formula; symmetry; system; method; remark; result
alpha-cristobalite SiO2 (101) surface carrying 4.9 × 10¹⁴ single silanols/cm²; -; "band of the Si-O stretch of OH bonded to Si (mixed with the bend of OH bonded to Si; motion of the slab's own bonds; the higher in wavenumber of 2 such; one mode per cell) at the reacting site after the step O-Hf(C5H5)(NMe2)2* → O-HfH(C5H5)(NMe2)* + MeN=CH2 (earlier: HfCp(NMe2)3 binds at O-H and loses NMe2 as HNMe2), cell area 1.6 nm²"; rev-vdW-DF2; "such values missed their lab check in r2SCAN+rVV10; the product may have lower forms"; harmonic vibrational wavenumber ν̃ 964 1/cm
amorphous InGaZnO4 slab bearing 6.9 OH per square nanometer of surface; -; "band of the bend of OH bonded to Al and Zn (mixed with the bend of OH bonded to two Zn; the higher in wavenumber of 2 such; one mode per cell) at the reacting site after the step O-AlCl2* + H2O → O-AlCl(OH)* + HCl (earlier: AlCl3 monomer binds at O-H and loses Cl as HCl), cell area 1.2 nm²"; PBEsol; "such values missed their lab check in r2SCAN+rVV10; one small patch, and a learned potential made the glass; the product may have lower forms"; harmonic vibrational wavenumber ν̃ 753 1/cm
2H-tungsten diselenide; P63/mmc, hexagonal; defect pair of the hydrogen interstitial and a vacancy on the selenium sublattice (H(i)–V(Se)), 2H polytype, at the measured lattice, charge 0, Cs symmetry, local vibrational mode: the highest of 3; HSE06; -; ω_harm 1215 1/cm
clean Mo(110); -; "band of the antisymmetric deformation of CH3 bonded to N (the lower in wavenumber of 2 such; 2 modes per cell) at the reacting site before the step NMe2* → NMe* + CH3* (earlier: NMe2 is adsorbed alone), cell area 1.1 nm²"; PBEsol; such values missed their lab check in r2SCAN+rVV10; intensity-weighted harmonic frequency ΣI_iω_i/ΣI_i 1299 1/cm
indium phosphide (InP); -; defect pair of a vacancy on the indium sublattice and oxygen at the phosphorus position (VIn–OP), charge -2, C3v symmetry, local vibrational mode: the 2nd highest of 2, in a phonon gap; PBEsol at r2SCAN's lattice; "its lab check passed, but had no case like this; the cell may be too small"; harmonic vibrational frequency (64-site supercell, single k-point) 201 1/cm
gallium arsenide (GaAs); -; defect pair of selenium at the arsenic position and beryllium at the gallium position (SeAs–BeGa), charge 0, C3v symmetry, local vibrational mode: the highest of 2, 2-fold degenerate; HSE06 at r2SCAN's lattice; -; harmonic vibrational frequency (64-site supercell, single k-point) 498 1/cm
H-terminated Si0.5Ge0.5(100)-(2×1) (one H per dimer atom); -; band of the antisymmetric N-C stretch of CH3 bonded to N (3 modes per cell) at the reacting site after the step Si-H* + Hf(NMe2)4 → Si-Hf(NMe2)3* + HNMe2, cell area 1.2 nm²; rev-vdW-DF2; "one random arrangement of the alloy; the product may have lower forms"; intensity-weighted harmonic frequency ΣI_iω_i/ΣI_i 1155 1/cm
clean Ir(111); -; "band of the bend of CH bonded to two C and Ir (mixed with the bend of CH bonded to two C and Pt; C-C stretch of CH bonded to two C and Pt; the highest in wavenumber of 6 such; one mode per cell) at the reacting site after the step Pt(MeCp)Me3 → Pt(MeCp)Me2* + Me*, cell area 1.0 nm²"; r2SCAN+rVV10; "such values missed their lab check in r2SCAN+rVV10; other bonds also changed, which the equation doesn't show; the product may have lower forms"; "harmonic vibrational wavenumber ν̃ 1279 1/cm; harmonic wavenumber ν̃ of the deuterated analogue (D instead of H) 1184 1/cm"
tetragonal strontium titanate; I4/mcm, tetragonal; defect pair of the hydrogen interstitial and aluminum at the titanium position (H(i)–Al(Ti)), charge 0, C1 but nearly Cs symmetry, local vibrational mode: the highest of 3, mainly a stretch of O-H; r2SCAN; the perfect host has unstable modes in r2SCAN; "ω_harm 3593 1/cm; harmonic frequency with the defect's H replaced by D 2615 1/cm; harmonic vibrational frequency with ¹⁸O substituted for ¹⁶O at an O site 0.97 Å from the defect H atom 3582 1/cm"
gallium nitride (GaN); -; defect pair of the fluorine interstitial and silicon at the gallium position (F(i)–Si(Ga)), charge 0, Cs symmetry, local vibrational mode: the 3rd highest of 10 found about its light atoms; HSE06 at r2SCAN's lattice; "further local modes may be missing; may lie within the host's longitudinal optical band"; ω_harm 781 1/cm
clean Al(111); -; "band of the rock of CH3 bonded to N (the 2nd highest in wavenumber of 4 such; one mode per cell) at the reacting site after the step SiMe3(NMe2) → SiMe3* + NMe2*, cell area 1.1 nm²"; rev-vdW-DF2; "such values missed their lab check in r2SCAN+rVV10; the product may have lower forms"; harmonic vibrational wavenumber ν̃ 1103 1/cm
(0001)-oriented α-Al2O3 with a hydroxylated surface (15.3 bridging OH sites/nm²); -; band of the Al-O stretch of OH bonded to two Al (one mode per cell) at the reacting site after the step O-HfCl3* + H2O → O-HfCl2(OH)* + HCl (earlier: HfCl4 binds at O-H and loses Cl as HCl), cell area 1.4 nm²; r2SCAN+rVV10; "such values missed their lab check in r2SCAN+rVV10; the product may have lower forms; less sure, as it couples to atoms that were held"; "harmonic vibrational wavenumber ν̃ 703 1/cm; harmonic wavenumber ν̃ of the deuterated analogue (D instead of H) 677 1/cm"
zinc selenide (ZnSe); -; defect pair of a vacancy on the selenium sublattice and lithium at the zinc position (VSe–LiZn), charge +1, C3v symmetry, local vibrational mode: the only one, 2-fold degenerate; RPBE at r2SCAN's lattice; the structure may be metastable in r2SCAN; harmonic vibrational frequency (64-site supercell, single k-point) 438 1/cm
clean Ru(0001); -; "band of the skeletal bend at CH bonded to two C and Ru (mixed with the bend of CH bonded to two C and Ru; the highest in wavenumber of 4 such; 2 modes per cell) at the reacting site after the step RuCp2 → C10H9Ru* + H* (RuCp2 dissociates at a C-H bond of a ring), cell area 1.0 nm²"; PBEsol; "such values missed their lab check in r2SCAN+rVV10; the product may have lower forms"; intensity-weighted harmonic frequency ΣI_iω_i/ΣI_i 812 1/cm
tungstenite (tungsten disulfide); P63/mmc, hexagonal; defect pair of a vacancy on the tungsten sublattice and carbon at the sulfur position (VW–CS), 2H polytype, at the measured lattice, charge -2, C1 symmetry, local vibrational mode: the highest of 4; r2SCAN; -; "ω_harm 783 1/cm; harmonic frequency with ¹³C substituted for ¹²C at the defect C atom 755 1/cm"
bare h-La2O3(0001); -; "band of the rock of CH3 bonded to Si (the higher in wavenumber of 2 such; 2 modes per cell) at the reacting site after the step SiMe3(NMe2) → SiMe3* + NMe2*, cell area 1.2 nm²"; PBEsol; "such values missed their lab check in r2SCAN+rVV10; the product may have lower forms"; intensity-weighted harmonic frequency ΣI_iω_i/ΣI_i 824 1/cm